formula  space group  theory  magnetocrystalline anisotropy energy per unit volume [MJ/m³]  magnetocrystalline anisotropy (MCA) [meV per magnetic atom]
Y₃Cr₂N₆  C2/m  r²SCAN+SOC  0.13  0.054